Calculated properties

compound & system & functional & remark & result \\
\hline
Mg on W's site in amorphous W36Si14N50 & mean over sites & PBEsol on r2SCAN geometries & not checked against measurements; a learned potential made the glass; the glass settled further at some sites & substitution energy (against bulk Mg and bulk W) -0.82 eV \\
Sn_Mo in MoSi$_2$(10-11) (hexagonal, Si termination, site depth 1.2 Å) & structural relaxation displaces tin from the site & r2SCAN+rVV10 on rescaled rev-vdW-DF2 geometries & the same calculation in rev-vdW-DF2 missed its lab check on pure metals & substitution energy (Sn taken from solid α-Sn, Mo returned to solid Mo) 1.90 eV; segregation energy (from the like site 4.6 Å deep, negative if this site is favored) -3.71 eV \\
Si/Ti-terminated (131) surface of C54-structured TiSi$_2$ containing one Mg-on-Si point defect at a depth of 2.8 Å & cell edges a₀ < b₀ < c₀ & RPBE on rescaled rev-vdW-DF2 geometries & the same calculation in rev-vdW-DF2 missed its lab check on pure metals & substitution energy (Mg taken from solid Mg, Si returned to solid Si) 1.50 eV; segregation energy (from the like site 4.6 Å deep, negative if this site is favored) -0.05 eV \\
one S dopant at a first-layer Mo lattice site of the Mo(111) slab & - & rev-vdW-DF2 & this method missed its lab check on pure metals & substitution energy (S taken from gaseous H2S minus H2, Mo returned to solid Mo) -2.33 eV; segregation energy (from the like site 5.2 Å deep, negative if this site is favored) -3.58 eV \\
substitutional Sn impurity at a lattice site 4.5 Å beneath the (0001) surface of Ti & - & r2SCAN+rVV10 on rescaled rev-vdW-DF2 geometries & the same calculation in rev-vdW-DF2 missed its lab check on pure metals; magnetic, but relaxed without spin & substitution energy (Sn taken from solid α-Sn, Ti returned to solid Ti) -1.24 eV \\
substitutional Rh impurity at a lattice site 2.5 Å beneath the (110) surface of Cu & - & r2SCAN+rVV10 on rescaled rev-vdW-DF2 geometries & the same calculation in rev-vdW-DF2 missed its lab check on pure metals & substitution energy (Rh taken from solid Rh, Cu returned to solid Cu) 0.13 eV; segregation energy (from the like site 3.7 Å deep, negative if this site is favored) 0.20 eV \\
substitutional In replacing one N atom in the outermost plane of the N-terminated ε-TaN(10-11) surface & structural relaxation displaces indium from the site & RPBE on rescaled rev-vdW-DF2 geometries & the same calculation in rev-vdW-DF2 missed its lab check on pure metals; metastable, as the impurity lies lower away from the site & substitution energy (In taken from gaseous InH3 minus 3/2 H2, N returned to gaseous NH3 minus 3/2 H2) -0.25 eV \\
one Ni atom replacing one Al atom 2.9 Å under the Al-terminated (100) face of NiAl & - & BEEF-vdW on rescaled rev-vdW-DF2 geometries & the same calculation in rev-vdW-DF2 missed its lab check on pure metals; the clean slab may be magnetic & substitution energy (Ni taken from ferromagnetic solid Ni, Al returned to solid Al) 0.77 eV \\
Rh in place of one Si atom in the top plane of the Co/Si-terminated CoSi(100) surface & - & RPBE on rescaled rev-vdW-DF2 geometries & the same calculation in rev-vdW-DF2 missed its lab check on pure metals; the clean slab may be magnetic & substitution energy (Rh taken from solid Rh, Si returned to solid Si) 1.55 eV \\
Cu in place of one Ti atom 3.1 Å below the Si/Ti-terminated TiSi(210) surface & axes b < c < a & rev-vdW-DF2 & this method missed its lab check on pure metals & substitution energy (Cu taken from solid Cu, Ti returned to solid Ti) 2.69 eV; segregation energy (from the like site 5.1 Å deep, negative if this site is favored) -0.17 eV \\
substitutional Nb impurity at a lattice site 4.6 Å beneath the (111) surface of Pt & - & RPBE on rescaled rev-vdW-DF2 geometries & the same calculation in rev-vdW-DF2 missed its lab check on pure metals & substitution energy (Nb taken from solid Nb, Pt returned to solid Pt) -3.33 eV \\
Ge on W's site in amorphous W4N & mean over sites & PBEsol on r2SCAN geometries & not checked against measurements; a learned potential made the glass & substitution energy (against bulk Ge and bulk W) -0.02 eV \\
Si substituted at the Zr position in non-crystalline Ni$_{50}$Zr$_{50}$ & unweighted average over sites & RPBE on r2SCAN geometries & not checked against measurements; a learned potential made the glass; only 2 sites gave a value & substitution energy (against bulk Si and bulk Zr) -0.69 eV \\
substitutional Sb impurity at a lattice site 2.3 Å beneath the (10-11) surface of Ru & - & rev-vdW-DF2 & this method missed its lab check on pure metals & substitution energy (Sb taken from gaseous SbH3 minus 3/2 H2, Ru returned to solid Ru) -0.27 eV; segregation energy (from the like site 4.4 Å deep, negative if this site is favored) 0.23 eV \\
Na substituted at the Mo position in non-crystalline Mo$_2$C & unweighted average over sites & PBEsol on r2SCAN geometries & not checked against measurements; a learned potential made the glass & substitution energy (against bulk Na and bulk Mo) 2.67 eV \\
Nb_Ni defect at a site 4.0 Å under the (111) surface of ferromagnetically ordered Ni & - & r2SCAN+rVV10 on rescaled rev-vdW-DF2 geometries & the same calculation in rev-vdW-DF2 missed its lab check on pure metals & substitution energy (Nb taken from solid Nb, Ni returned to ferromagnetic solid Ni) -0.30 eV \\
Y on W's site in amorphous W4N & mean over sites & PBEsol on r2SCAN geometries & not checked against measurements; a learned potential made the glass & substitution energy (against bulk Y and bulk W) 1.23 eV \\
one Ta atom replacing one Si atom 0.4 Å under the Si-terminated (021) face of ZrSi$_2$ & axes c < a < b, Ta relaxes off the site & BEEF-vdW on rescaled rev-vdW-DF2 geometries & the same calculation in rev-vdW-DF2 missed its lab check on pure metals; metastable, as a structure with a displaced host atom lies lower & substitution energy (Ta taken from solid Ta, Si returned to solid Si) 2.77 eV; segregation energy (from the like site 5.3 Å deep, negative if this site is favored) 0.02 eV \\
Nb in place of one Rh atom 4.5 Å below the stepped Rh(211) surface & - & RPBE on rescaled rev-vdW-DF2 geometries & the same calculation in rev-vdW-DF2 missed its lab check on pure metals & substitution energy (Nb taken from solid Nb, Rh returned to solid Rh) -1.65 eV \\
Si-terminated tetragonal WSi$_2$(112) with one W atom 3.1 Å below the surface replaced by Nb & - & RPBE on rescaled rev-vdW-DF2 geometries & the same calculation in rev-vdW-DF2 missed its lab check on pure metals & substitution energy (Nb taken from solid Nb, W returned to solid W) -0.35 eV; segregation energy (from the like site 5.1 Å deep, negative if this site is favored) -0.03 eV \\
Nb substituted at the W position in non-crystalline Ta$_{40}$W$_{35}$Si$_{25}$ & unweighted average over sites & PBEsol on r2SCAN geometries & not checked against measurements; a learned potential made the glass; only 2 sites gave a value & substitution energy (against bulk Nb and bulk W) -0.32 eV \\
Ir in place of one Ni atom 3.8 Å below the Si-terminated NiSi2(111) surface & - & rev-vdW-DF2 & this method missed its lab check on pure metals & substitution energy (Ir taken from solid Ir, Ni returned to ferromagnetic solid Ni) -0.56 eV \\
stepped Ir(211) slab with one H-for-Ir substitution in its topmost atomic plane & H off-centre in the vacancy, vacancy formation energy included & BEEF-vdW on rescaled rev-vdW-DF2 geometries & the same calculation in rev-vdW-DF2 missed its lab check on pure metals & substitution energy (H taken from gaseous ½ H2, Ir returned to solid Ir) -0.11 eV; segregation energy (from the like site 4.6 Å deep, negative if this site is favored) -2.24 eV \\
substitutional Rh at the Ta site 3.3 Å below the Si-terminated TaSi$_2$(10-12) surface & - & rev-vdW-DF2 & this method missed its lab check on pure metals & substitution energy (Rh taken from solid Rh, Ta returned to solid Ta) 0.53 eV; segregation energy (from the like site 4.2 Å deep, negative if this site is favored) -0.39 eV \\